DFT results

r²SCAN+rVV10 gives monoclinic As2I2S5Sb2 in C2, monoclinic a net spin moment of 0.00 μB per atom.
HSE06 predicts that cubic potassium niobium sulfide (K3NbS4) in I-43m, cubic has a net spin moment of 0.00 μB per atom.
r²SCAN+rVV10 gives rhombohedral silver lead fluoride (AgPbF3) in R3c, rhombohedral a net spin moment of 0.00 μB per atom.
BEEF-vdW gives tetragonal Ti-Mo compound TiMo in I4/mmm, tetragonal a net spin moment of 0.00 μB per atom.